When HfZr2O6 in I4/mmm, tetragonal (at 3 GPa) is calculated with PBE, the length of lattice vector a is 3.597 Å, the lattice parameter c is 15.26 Å, the ρ_calc is 7.688 g/cm³, the mean nearest-neighbour distance is 2.200 Å, the minimum first-shell coordination distance d_min of O is 2.196 Å and the longest O bond length in the first coordination shell is 2.207 Å.